{"compound": "cubic CuSn2", "space_group": "Fm-3m, No. 225", "system": "(111) slab, d_slab = 7.4 Å", "method": "LDA", "work function [eV]": 4.29}
{"compound": "trigonal V2Mo3Cr4", "space_group": "P-3m1, No. 164", "system": "(10-10) slab, d_slab = 10.9 Å", "method": "HSE06", "work function [eV]": 4.09}
{"compound": "orthorhombic Sc7Co2S2", "space_group": "Imm2, No. 44", "system": "(010) slab, d_slab = 6.8 Å", "method": "HSE12s", "work function [eV]": 3.79}
{"compound": "NbSn3S8", "space_group": "P2/m", "system": "sheet, 2 layers", "method": "r2SCAN", "work function [eV]": 5.80}
{"compound": "Ti3V2N4", "space_group": "C2/m", "system": "(001) surface, 12.4 Å film", "method": "HSE06", "work function [eV]": 3.88}
{"compound": "tetragonal Y4Ga2O", "space_group": "I4/mmm, No. 139", "system": "(100) slab, d_slab = 6.7 Å", "method": "BEEF-vdW", "work function [eV]": 3.04}
{"compound": "tetragonal Mg5In4Al", "space_group": "P4/mmm, No. 123", "system": "(101) slab, d_slab = 9.4 Å", "method": "PBEsol", "work function [eV]": 3.86}
{"compound": "tetragonal TiW2", "space_group": "I4/mmm, No. 139", "system": "(100) slab, d_slab = 11.0 Å", "method": "rev-vdW-DF2", "work function [eV]": 4.03}
{"compound": "tetragonal Ta4AlGe", "space_group": "I422, No. 97", "system": "(100) slab, d_slab = 12.5 Å", "method": "rev-vdW-DF2", "work function [eV]": 4.14}
{"compound": "V5Ru6Zn", "space_group": "Cmmm", "system": "(010) surface, 18.9 Å film", "method": "r2SCAN+SOC", "work function [eV]": 4.88}
{"compound": "orthorhombic Mn3Si (trimanganese silicide)", "space_group": "Pmmn, No. 59", "system": "(001) slab, d_slab = 4.2 Å", "method": "PBEsol", "remark": "doubtful: the cells may differ in a second way, such as a distortion that only some of them made, so their differences needn't come from the stated change", "work function [eV]": 4.73}
{"compound": "orthorhombic YNi2Zn", "space_group": "Pmma, No. 51", "system": "(001) slab, d_slab = 6.5 Å", "method": "PBEsol", "work function [eV]": 3.57}
{"compound": "orthorhombic MgNiSi", "space_group": "Pnma, No. 62", "system": "(010) slab, d_slab = 11.9 Å", "method": "r2SCAN+rVV10", "work function [eV]": 4.53}
{"compound": "Ta3WMo2", "system": "(100)-oriented film, film thickness ~9 Å, plane indexed on the ordered lattice, Cr replacing the outermost Mo atoms", "method": "PBEsol", "work function [eV]": 4.74}
{"compound": "Zr3Au2Zn4", "system": "(001)-oriented film, ~14 Å thick ({10-11} of the parent hexagonal lattice), outermost Zn replaced by Cu", "method": "HSE12s", "work function [eV]": 3.94}
{"compound": "AuAg4Sn", "system": "(010)-oriented film, film thickness ~9 Å, plane indexed on the ordered lattice, Ga replacing the outermost Sn atoms", "method": "HSE06", "work function [eV]": 4.00}
{"compound": "monoclinic Ti2W2C3", "space_group": "C2/m, No. 12", "system": "(001) slab, d_slab = 5.1 Å", "method": "r2SCAN", "work function [eV]": 4.34}
{"compound": "monoclinic Ag4CuAl3", "space_group": "P2/m, No. 10", "system": "(110) slab, d_slab = 9.8 Å", "method": "r2SCAN+D4+SOC", "work function [eV]": 4.56}
{"compound": "tetragonal Rh2Zn", "space_group": "I4/mmm, No. 139", "system": "(001) slab, d_slab = 16.4 Å", "method": "r2SCAN", "work function [eV]": 5.11}
{"compound": "hexagonal BaCa3Pd", "space_group": "P63/mmc, No. 194", "system": "(10-10) slab, d_slab = 21.1 Å", "method": "HSE06", "work function [eV]": 2.51}
{"compound": "rhombohedral CaAu2Al", "space_group": "R-3m, No. 166", "system": "(11-20) slab, d_slab = 6.7 Å", "method": "HSE06", "work function [eV]": 3.11}
{"compound": "Co5Ag3", "space_group": "Imm2", "system": "(100) surface, 5.3 Å film", "method": "r2SCAN", "work function [eV]": 4.18}
{"compound": "trigonal LaScPd2Ga2", "space_group": "P-3m1, No. 164", "system": "(10-10) slab, d_slab = 15.4 Å", "method": "BLYP", "work function [eV]": 3.95}
{"compound": "BaGa2Ge2", "space_group": "Cmcm", "system": "(110) surface, 12.2 Å film", "method": "r2SCAN+D3(BJ)+SOC", "work function [eV]": 3.05}